NiAuSn6(100) surface (C2/m), thickness t = 9.4 Å
functional: r2SCAN meta-GGA
mean nearest-neighbor separation: 2.631 angstrom
film thickness t from the outermost nuclear positions: 8.451 angstrom
shortest interatomic distance: 2.450 angstrom

LaNiCu2(11-20) surface (R3m), thickness t = 4.1 Å
functional: PET-OMat-S (machine-learned potential)
specific surface energy: 1.2 J/m2

tetragonal PbTiO3 (P4mm), Cr substituting for Ti, 1 in 8
functional: r²SCAN+rVV10
net spin magnetic moment per cell: 2 Bohr magnetons
maximum site-projected spin moment: 1.757 Bohr magnetons

CsPbBiCl6 (P312)
functional: r2SCAN meta-GGA
formation energy: -1.5 eV per atom

Cr4AgZnSe8 (I-4m2)
functional: r2SCAN meta-GGA
DOS near EF (about ±0.4 eV): 0.302 states/eV per atom
spin polarisation of the electronic states near the Fermi level: 49.18 %
maximum site-projected spin moment: 3.028 Bohr magnetons

La3RuTe (C2/m), point defect Cl_Te, substituted fraction x = 1/6
functional: vdW-DF2
remark: doubtful: the cells may differ in a second way, such as a distortion that only some of them made, so their differences needn't come from the stated change
DOS near EF (about ±0.4 eV): 0.782 states/eV per atom

Mg4ZrTiO8 (P-1)
functional: DFT (PBEsol)
volume: 12 Å³ per atom

TiTaMo3 (Fmm2), (100) surface, 9.5 Å film
functional: r²SCAN+SOC
DOS near EF (about ±0.2 eV): 1.074 states/eV per atom